Simulation summary

Q: What does r2SCAN+rVV10 give for brookite TiO<sub>2</sub>(001) (Pbca, free-standing slab, 6 cation layers) (indexed on a 9.2 × 5.4 × 5.1 Å cell, with 2 HCl taken up on each face per 50 Å² cell) (remark: the same calculation in HSE06 missed its lab check; sensitive to the arrangement of H; the k-mesh can miss a band edge)?
A: The IE from the bulk valence band edge (two-face mean) is 8.16 eV.

Q: What does r2SCAN give for the Σ = 57 (558)/[1-10] symmetrical tilt boundary in BCC tungsten (remark: not checked against measurements)?
A: The work of separation of the interface is 5.45 J/m².

Task: estimate the r2SCAN with HSE06 band edges result for Au<sub>i</sub> in alpha-Si<sub>3</sub>N<sub>4</sub> (space group P31c, No. 159) (in the growth that favours it most, with chemical potentials relative to the elements of 0 eV for Au) (remark: a lower state may be missing; not checked against measurements).
Answer: defect formation energy at the valence band maximum (q = +1) 1.00 eV, defect formation energy at the valence band maximum (q = 0) 4.56 eV, defect formation energy at the valence band maximum (q = -1) 8.43 eV, defect formation energy at the valence band maximum (q = -2) 14.58 eV, defect formation energy at the valence band maximum (q = -3) 20.34 eV and defect formation energy E^f for a mid-gap Fermi level 4.07 eV

Task: estimate the RPBE-D3(0) on r2SCAN+rVV10 geometries result for one S atom on free-standing graphene with a six-atom hole (one ring) whose 6 rim atoms are replaced by N (where it lands) (remark: the spin state depends on the k-mesh).
Answer: total spin magnetic moment 1.57 μB

Q: What does r2SCAN+rVV10 give for antipolar orthorhombic (Pbca) Hf<sub>0.5</sub>Zr<sub>0.5</sub>O<sub>2</sub> doped with 6.25 cat.% Sc, charge-compensated by oxygen vacancies on 1.56% of the O sites (clamped to the polar phase's (001) plane at -2% biaxial strain, in its own lowest orientation, one quasi-random Hf15Zr15Sc2O63 cell)?
A: The cell volume normalised by the number of cation sites is 33.25 Å³ and the mean biaxial stress (tension positive) is -0.3 GPa.

Task: estimate the PBE0-D3(BJ)/SMD//B3LYP-D4 result for the aqueous cleavage of the Si-O bond of SiF3-OSi(OH)3 (a cluster model of SiO2) by water (3 further explicit waters, in pure water, associative path) (remark: this method missed its lab check).
Answer: G(reactant complex) − G(separated reactants) at 25 °C 6.0 kJ/mol, free energy of the Si–O bond-forming transition state TS1 relative to the isolated reactants at 25 °C 19.4 kJ/mol, Gibbs energy change from the separated reactants to the first intermediate (adduct) at 25 °C 5.2 kJ/mol, free energy of intermediate 2 (an adduct) with respect to the isolated reactants at 25 °C 3.1 kJ/mol, ΔG(TS3, H transfer) vs. separated reactants at 25 °C 26.9 kJ/mol and free energy of adduct intermediate IM3 with respect to the isolated reactants at 25 °C 27.1 kJ/mol

Task: estimate the ωB97M-V//PBE0-D3(BJ) result for the gas-phase reaction GaMe2(O2CH) → GaHMe2 + CO2 (remark: not checked against measurements).
Answer: enthalpy of reaction at 298 K 113.4 kJ/mol, reaction Gibbs free energy at 298 K and 1 bar 68 kJ/mol, reaction Gibbs free energy at 500 K and 1 bar 37 kJ/mol and reaction Gibbs free energy at 700 K and 1 bar 5 kJ/mol

Q: What does ωB97M-V//ωB97X-D3(BJ) give for the gas-phase dissociative electron attachment e⁻ + Rh(NH2)(OAc)2 → Rh(NH2)(OAc)⁻ (rearranged) + OAc (remark: not checked against measurements)?
A: The thermodynamic energy threshold E<sub>thr</sub> at 0 K is 1.50 eV.

Q: What does binary-encounter-Bethe (BEB) theory on Hartree-Fock orbitals with an ωB97M-V threshold give for gaseous Co(SiCl3) (name: (trichlorosilyl)cobalt) (remark: not checked against measurements; Hartree-Fock's electronic state may differ from DFT's)?
A: The total electron-impact ionization cross section at 70 eV is 15.7 Å², the total electron-impact ionization cross section at 100 eV is 15.3 Å², the total electron-impact ionization cross section at 200 eV is 12.3 Å², the total electron-impact ionization cross section at 500 eV is 7.38 Å² and the total electron-impact ionization cross section at 1000 eV is 4.54 Å².

Q: What does DD-PBE0 give for interstitial H in amorphous InGaZnO4 (cooled at 270 K/ps) (168-atom sample no. 6, Fermi level at the conduction band minimum, against ½H2) (remark: a learned potential made the glass; not checked against measurements; includes a lasting rearrangement of the glass)?
A: The formation energy of the charge -1 defect at its most stable site as an OH group with two electrons trapped alongside is -0.84 eV.

Task: estimate the r2SCAN-D4//ωB97X-D3(BJ) result for the gas-phase dissociation AlH2(tBu) → AlH(tBu) + H (remark: not checked against measurements).
Answer: bond dissociation energy at 0 K 3.38 eV

Q: What does a collision-limit estimate on PBE0-D3(BJ) give for the gas-phase reaction SbH → Sb + H (remark: not checked against measurements)?
A: The log10 k<sub>∞</sub> (s⁻¹), upper bound, 200 °C is -11.6, the log10 k<sub>∞</sub> (s⁻¹), upper bound, 300 °C is -7.0 and the log10 k<sub>∞</sub> (s⁻¹), upper bound, 400 °C is -3.8.